Simulation summary

crystal	system	functional	remark	²⁹Si a_iso [MHz]	anisotropic ²⁹Si hyperfine constant b (A∥ = a + 2b) [MHz]
4H-SiC	complex formed by a phosphorus dopant on a silicon site and a vacant silicon site, 4H polytype, charge -1, spin 1, on the hexagonal site of Si and the quasi-cubic site of Si, about Cs symmetry, nucleus: Si with 4 C at 1.83 to 1.92 Å, 1.83 Å from the atom with the most spin, mean of 2 alike	PBEsol on HSE06 geometries	the isotropic part lacks core polarization	8.88	-0.73